At the TASK on r2SCAN+rVV10 geometries level, an orthorhombic (Pca2_1) Hf0.5Zr0.5O2(001) ferroelectric capacitor with W(110) electrodes at zero bias (8 cation planes thick, ordered alloy, bcc W strained to fit the film, abrupt single-domain model, polarization counted from cubic fluorite, with Ti in place of all the outermost cations at its top interface, polarized toward the top interface) (remark: not checked against measurements) shows a top-contact Schottky barrier for electrons minus that of the stoichiometric contact of 0.15 eV. According to r2SCAN+rVV10, a shorted capacitor of polar (Pca21) Hf0.5Zr0.5O2 (001) between Ti-ended TiN(111) electrodes (8 cation planes thick, ordered alloy, rock-salt TiN strained to fit the film, abrupt single-domain model, polarization counted from cubic fluorite, with 1/6 O removed for each outermost cation at its top interface, polarized toward the top interface) (remark: not checked against measurements; a band edge is near the Fermi level in r2SCAN+rVV10, so carriers may spill into the film; the reference film became distorted at an interface) has a top-contact Schottky barrier for electrons minus that of the stoichiometric contact of -0.23 eV. At the RPBE on r2SCAN+rVV10 geometries level, an orthorhombic (Pca2_1) Hf0.5Zr0.5O2(001) ferroelectric capacitor with Mo(110) electrodes at zero bias (8 cation planes thick, ordered alloy, bcc Mo strained to fit the film, single domain, polarization counted from cubic fluorite, with Si in place of all the outermost cations at its top interface, polarized away from the top interface) (remark: not checked against measurements) shows a top-contact Schottky barrier for electrons minus that of the stoichiometric contact of -0.13 eV. According to LDA on r2SCAN+rVV10 geometries, an orthorhombic (Pca2_1) Hf0.5Zr0.5O2(111) ferroelectric capacitor with Ru(0001) electrodes at zero bias (6 cation planes thick, ordered alloy, hcp Ru strained to fit the film, abrupt single-domain model, polarization counted from cubic fluorite, with 1/2 O added and 1/2 H added for each outermost cation at its top interface, polarized away from the top interface) (remark: not checked against measurements) has a top-contact Schottky barrier for electrons minus that of the stoichiometric contact of 0.44 eV.